Computed values

formula & symmetry & system & functional & remark & VBM depth below vacuum [eV] & experimental value \\
\hline
zinc blende boron monophosphide & F-43m & (110) slab, d_slab = 20.8 Å & AM05 & - & 5.4 & - \\
NaMgAs & P4/nmm & (001) slab, d_slab = 14.2 Å & rev-vdW-DF2 & - & 3.2 & - \\
monoclinic HfO2 & P21/c & (010) surface, 5.2 Å film & PBE & - & 3.8 & - \\
clausthalite (lead monoselenide) & - & (110) slab, d_slab = 8.6 Å & HSEsol & - & 5.1 & - \\
ZnTiO2Cl2 & - & atomically thin sheet & HSE03 & doubtful & 8.3 & - \\
Ba2LaSbO6 & C2/m & (010) slab, d_slab = 6.1 Å & rev-vdW-DF2 & - & 4.7 & - \\
ScPO4 & I-4 & (100) surface, 11.4 Å film & r2SCAN & - & 6.7 & - \\
rock salt silver monobromide & Fm-3m & (001) slab, d_slab = 8.8 Å & PBE & - & 5.5 & AgBr (Fm-3m): ionisation energy = 6 eV (photoemission threshold) \\